DFT results

Calculations on the third intermediate in the aqueous cleavage of the Si-O bond of SiF3-OSO2OH (a cluster model of SiO2 in sulfuric acid) by water (helped by H3PO4) (3 further explicit waters, etchant at 1 mol/L, associative path; at this point: adduct) with B3LYP-D4/C-PCM yield a Si-O distance (bond to the leaving group) of 1.864 Å.
Calculations on a Ga atom (bonded to 4 O; 3.24 Å from the defect) at interstitial H (charge +1; as a hydroxyl; nearest metals In at 2.6 Å, In at 2.6 Å, In at 3.0 Å, Ga at 3.2 Å and In at 3.8 Å) in a-InGaZnO (In:Ga:Zn = 3:1:1) with DFT-r2SCAN (remark: not checked against measurements; a learned potential made the glass; without the cell's charged background, about 0.2 eV higher per unit of positive charge; with the core hole its sign may differ) yield an initial-state Ga 1s binding-energy shift (relative to its element's mean in the defect-free film) of 0.07 eV and an initial-state Ga 1s binding-energy shift (relative to the same atom without the defect) of 0.02 eV.
With DFT-r2SCAN, we obtain for an O atom (bonded to 1 Ga and 3 Zn; 3.14 Å from the defect) at an O vacancy (charge 0; the missing O was bonded to 2 Ga and 2 Zn; nearest metals Ga at 1.6 Å, Ga at 1.7 Å, Zn at 2.6 Å, Zn at 2.8 Å and Zn at 3.3 Å) in a-Ga-Zn-O (cation ratio Ga:Zn = 1:2) (remark: not checked against measurements; a learned potential made the glass; includes a lasting rearrangement of the glass; with the core hole its sign may differ) an initial-state O 1s binding-energy shift (relative to its element's mean in the defect-free film) of 0.36 eV and an initial-state O 1s binding-energy shift (relative to the same atom without the defect) of -0.09 eV.
Calculations on an O atom (neighbours Ga at 1.80 Å (which has 4 O), Zn at 1.91 Å (4 O), In at 2.18 Å (5 O)) in amorphous InGaZnO4 (defect-free, quenched sample 1) with DFT-r2SCAN (remark: not checked against measurements; a learned potential made the glass) yield an initial-state O 1s binding-energy shift (relative to its element's mean in the defect-free film) of 0.00 eV.
With PBE0-D3(BJ)//ωB97X-D3(BJ), we obtain for gaseous GeHFCl (name: chlorofluorogermyl radical) (remark: not checked against measurements) a vertical ionization energy of 9.69 eV, an adiabatic ionization energy of 8.56 eV, a vertical electron affinity of 1.96 eV, an adiabatic electron affinity of 2.76 eV and an anion vertical detachment energy of 3.29 eV.
With scalar-relativistic CCSD(T), we obtain for an isolated pair of neutral Si and Ta atoms (lowest electronic state found, classical scattering by the repulsive part of the potential, by centre-of-mass energy) (remark: not checked against measurements; less sure, as one determinant describes the pair poorly) a momentum-transfer cross section (at 100 eV) of 3.95 Å², a momentum-transfer cross section (at 300 eV) of 2.42 Å² and a momentum-transfer cross section (at 1000 eV) of 1.24 Å².
Calculations on interstitial H at the Σ5 (310)[001] symmetric tilt grain boundary in bcc Mo (hydrogen at an areal density of one atom per 0.31 nm² of interface, tensile loading normal to the interface at 0 K, no transverse strain allowed, 52-site bicrystal with a minimum width of 5.2 Å and interfaces 13 Å apart) with RPBE (remark: not checked against measurements; too small to tell from the scatter between runs) yield a change in the ideal tensile strength from the clean boundary's of -5.4 %.
Calculations on the initial uptake of Mo(CO)6 after the inhibitor pyrrole (100 Pa; a layer with a one-molecule gap in each cell wherever it stays) on bare W(110) surface versus an amorphous Si3N4 surface with 4.3 NH2 per nm² and 4.3 NH per nm² (precursor partial pressure 10 Pa) with transition-state theory on r2SCAN+rVV10 (no better than guessing on published processes) (remark: this method missed its lab check on sticking probabilities; first steps on ideal surfaces, not a film's selectivity; one patch of a glass that a learned potential made; the limits are for a further step that takes 1 s or no time; the slab has a lower form; this approach missed its lab check on selectivity; uptake on Si3N4 is rough; uptake on W(110) is rough) yield a lower limit of log10 of the uptake rate on W(110) over that on Si3N4 (250 °C) of 8.5, a lower limit of log10 of the uptake rate on W(110) over that on Si3N4 (350 °C) of 4.7, a upper limit of log10 of the uptake rate on W(110) over that on Si3N4 (250 °C) of 9.5 and a upper limit of log10 of the uptake rate on W(110) over that on Si3N4 (350 °C) of 7.7.
Calculations on the reaction [I]* + HfCp(NMe2)3 → NMe2* + [I]Hf(C5H5)(NMe2)2 (HfCp(NMe2)3 = (cyclopentadienyl)tris(dimethylamido)hafnium) at a full inhibitor layer of iodoethane (bound by EtI → C2H4* + I* + ½ H2; 2.5 per nm²) on bare Ru(0001) (1.57 nm² cell) with rev-vdW-DF2//r2SCAN+rVV10 (remark: not checked against measurements; from a constrained structure, not a true saddle) yield a transition-state energy (relative to the separated reactants) of 1.75 eV and an activation barrier (from the adsorbed state) of 2.49 eV.
With CCSD(T)//PBE0-D3(BJ), we obtain for the gas-phase reaction MoO(NMe2)4 → Mo(O)H(NMe2)3 + MeN=CH2 (remark: not checked against measurements) a reaction enthalpy at 298 K of 110.1 kJ/mol.
Calculations on an O atom (bonded to 2 In and 1 Ga; to 3 In and 1 Ga without the defect; 1.94 Å from the defect) at an O vacancy (charge +2; the missing O was bonded to 4 In; nearest metals In at 2.0 Å, In at 2.2 Å, In at 2.3 Å, In at 3.0 Å and Ga at 3.2 Å) in a-In-Ga-O (cation ratio In:Ga = 3:1) with LAK on r2SCAN geometries (remark: such values missed their lab check; a learned potential made the glass) yield a quadrupole coupling C_Q of ¹⁷O of 3.22 MHz.
Calculations on bis(cyclopentadienyl)dimethylhafnium adsorbed on a full inhibitor layer of acetylacetone (enol) (bound by Hacac + NH2* → C5H7O2* + NH3; 3.4 per nm²) on a-Si3N4 with 4.3 NH2/nm² and 4.3 NH/nm² (1.16 nm² supercell, gas pressure 10 Pa) with transition-state theory on ωB97M-V//r2SCAN+rVV10 (remark: not checked against measurements; one patch of a glass that a learned potential made; the slab has a lower form; with estimated vibrations) yield a log10 of the equilibrium fractional coverage by the intact molecule, ignoring reactions (250 °C) of -6.6.
Calculations on interstitial Ni in AlSb in F-43m (neutral) with DFT-HSE06 yield an on-site force constant of Ni (softest direction) of 1.4 eV/Å², an on-site force constant of Ni (intermediate direction) of 3.8 eV/Å² and an on-site force constant of Ni (stiffest direction) of 3.8 eV/Å².
Calculations on the reaction Si-F + NH3 → Si-NH2 + HF of one molecule with one Si-F bond in fluorosilicate glass (SiOF) with 7 atomic percent fluorine (model composition Si36F8O68) (one 1.58 Å bond chosen for a low-energy final state, first coordination shell 1 F + 3 O around the attacked Si and 1 Si around the leaving F) with PBE0-D3(BJ) on r2SCAN+rVV10 geometries (remark: the glass is a bond-switching model) yield a calculated gap of the cell at Γ (before the molecule comes) of 8.41 eV, a calculated gap of the cell at Γ (with the molecule beside it, before it reacts) of 7.91 eV, a calculated gap of the cell at Γ (at the transition state) of 7.90 eV and a calculated gap of the cell at Γ (in the product) of 6.88 eV.
With B3LYP-D4/C-PCM with no outer waters, we obtain for aqueous-phase [GeF2(OH)2(H2O)2] (octahedral structure, 2S + 1 = 1) a O-H bond length of the most positive H of 0.973 Å, a zero-point energy of 213.5 kJ/mol and a coordination number of Ge of 6.
With HSE06 (relaxed in HSE06), we obtain for interstitial O in amorphous In-Ga-Zn oxide (In:Ga:Zn = 2:1:2) (at a site where it rests at charge 0 as a peroxide ion, with O bonded to Ga at 1.93 Å, In at 2.32 Å, In at 2.50 Å, and O bonded to Ga at 1.99 Å, Zn at 2.05 Å, Fermi level at the conduction band minimum, against ½O2) (remark: a learned potential made the glass; not checked against measurements, and a related check on crystals missed; one site in one model; includes a lasting rearrangement of the glass) a formation energy (charge -1) of 0.64 eV and a formation energy (charge -2) of -0.51 eV.
Calculations on the gas-phase dissociation ZnEt(NMe2) → ZnEt + NMe2 with PBE0-D3(BJ)//ωB97X-D3(BJ) (remark: not checked against measurements) yield a bond dissociation energy at 0 K of 2.74 eV.
With RPBE, we obtain for Si DB with Si_2O backbonding near the SiO2/Si(001) interface (1.2 Å into the Si from interface 1, total charge 0, reaction: Si• + H2O → Si-OH + H) (remark: one path at one site in one model; the released atom ends up bonded, not free; an end point may not be fully relaxed; not checked against measurements) an energy of the final state relative to the neutral dangling bond alone and H2O in the gas of -0.41 eV.
Calculations on V_O in amorphous Ga-Zn-O (Ga:Zn = 5:1 at. ratio) (structure 5, 174 atoms per cell) with HISS (remark: a learned potential made the glass; not checked against measurements) yield a transition level below conduction band (+2/0, between each charge's most stable site) of 0.70 eV.
Calculations on near-interface oxygen vacancy in a-Al2O3/a-In3GaZn2O8 (0.6 Å deep in a-In3GaZn2O8, measured from interface 2) with DFT-HSE06 (remark: one site in one model; one charge is only metastable; the glass itself may hold the carrier; a lower structure may be missing; this method missed its lab check) yield a transition level above valence band of amorphous In3GaZn2O8 (+2/+1) of 2.98 eV and a transition level above valence band of amorphous In3GaZn2O8 (+2/0) of 2.63 eV.
Calculations on tetrakis(dimethylamido)zirconium adsorbed on Cu2O(100) slab with 5.6 bridge-bonded OH per nm² (native Cu oxide model) (slab cell with a surface area of 1.43 nm²) with optB88-vdW//r2SCAN+rVV10 (remark: not checked against measurements; includes a rearrangement of the surface) yield a molecular adsorption energy (negative if bound) of -1.54 eV.
Calculations on polar orthorhombic (Pca21) HfO2 with N on 3.12% of the anion sites and compensating vacancies on 1.56% of the O sites ((111) film at -2% biaxial strain, Hf32O61N2 cell, single domain, axis 1 the long one and 3 along the polarization as counted from fluorite) with r2SCAN+rVV10 (remark: not checked against measurements) yield an elastic constant C11 of 451 GPa, an elastic constant C22 of 428 GPa, an elastic constant C33 of 426 GPa, an elastic constant C23 of 150 GPa, an elastic constant C13 of 145 GPa and an elastic constant C12 of 187 GPa.
Calculations on one Al atom on free-standing pristine monolayer 1H-WSe2, at 6% biaxial tension with RPBE on r2SCAN+rVV10 geometries (remark: the same calculation in r2SCAN+rVV10 missed its lab check) yield a binding energy (at its deepest site, against the free atom, positive if bound) of 1.63 eV and an energy relative to the free atom (at the transition state for passing through) of 0.11 eV.
Calculations on acac adlayer on mixed Ni/Si-terminated NiSi(111) (1.54 nm² cell, acac: acetylacetonate) with optB88-vdW//rev-vdW-DF2 (remark: not checked against measurements; a forced packing, past saturation) yield a mean formation energy per adsorbate (3.2 per nm², against CH4(g), H2O(g) and H2(g)) of 3.61 eV.
With transition-state theory on ωB97M(2)//PBE0-D3(BJ), we obtain for the gas-phase reaction BBr3 + NH3 → BBr2(NH2) + HBr (remark: not checked against measurements; the barrier from the reactants' complex may be much higher) a log10 of the rate per molecule in s⁻¹ under 100 Pa of the co-reactant (200 °C) of 1.9, a log10 of the rate per molecule in s⁻¹ under 100 Pa of the co-reactant (300 °C) of 2.0 and a log10 of the rate per molecule in s⁻¹ under 100 Pa of the co-reactant (400 °C) of 2.1.
With r2SCAN+rVV10, we obtain for a surface Al atom (bonded to 3 O, and to C of the adsorbate; 0.4 Å above the adsorbate-free surface's top heavy atom) beside intact adsorbed pyrrole on pristine (0001) facet of α-phase Al2O3 (coverage 0.73 × 10¹⁴ cm⁻²) a shortest bond length Al-O of 1.72 Å, a longest bond length Al-O of 1.73 Å and a bond length Al-C (to the adsorbate) of 2.23 Å.
With transition-state theory on rev-vdW-DF2//r2SCAN+rVV10, we obtain for the reaction Si-H* + PCl3 → Si-Cl* + PHCl2 on dimerized (100) face of Si0.5Ge0.5 (2×1 reconstruction, every dimer atom singly H-terminated) (1.22 nm² supercell, gas pressure 10 Pa) (remark: this method missed its lab check on sticking probabilities; one random arrangement of the alloy; the saddle covers only part of the step; with estimated vibrations) a log10 of the rate constant of the reaction from the adsorbed state in s⁻¹ (250 °C) of 0.9.
With dielectric-dependent range-separated hybrid r2SCAN, we obtain for in-plane O_Se + V_Se pair in a suspended 2H-MoSe2 monolayer (remark: such values missed their lab check) a transition level above valence band (0/-1) of 1.70 eV, a transition level below conduction band (0/-1) of 0.73 eV and a transition level relative to the vacuum level (0/-1) of -4.28 eV.
With RPBE ΔSCF on r2SCAN+rVV10 geometries, we obtain for a surface Ti atom (bonded to 5 N, and to O of the adsorbate; 0.3 Å above the adsorbate-free surface's top heavy atom; one of 3 alike) beside the adsorbed product of the step RuO4 → RuO3* + O* on bare, unpassivated (100) TiN (coverage 0.86 × 10¹⁴ cm⁻²) (remark: its lab check passed, but had no case like this; may be in another magnetic state; the product may have lower forms) a core-level Ti 2p3/2 binding-energy shift (relative to the substrate's own line) of 0.41 eV.
With HSE06-D3(BJ)//r2SCAN+rVV10, we obtain for the etch reaction ZrF4(s) + 3 H2(g) → ZrH3F(g) + 3 HF(g) of solid ZrF4 in C2/c (remark: only r2SCAN+rVV10 has a lab check's verdict) an overall reaction energy per atom removed of 8.84 eV.
Calculations on the second intermediate in the aqueous cleavage of the Si-N bond of Si(NH2)3-NH2 (a cluster model of silicon nitride) by water (helped by ethylenediamine) (3 further explicit waters, etchant at 1 mol/L, associative path; at this point: adduct) with ωB97M-V/SMD//B3LYP-D4 yield a Si-N Wiberg bond order (bond to the leaving group) of 0.33, an intrinsic atomic orbital charge on the central Si of 1.71 e, an intrinsic atomic orbital charge on the leaving N of -0.77 e and a Si-O Wiberg bond order (new bond) of 0.69.
With r2SCAN+rVV10, we obtain for SnMe4 adsorbed on bare Cu(111) (1.14 intact molecules per nm²) a net Bader charge on the adsorbate of -0.05 e and a work function change on adsorption of -0.50 eV.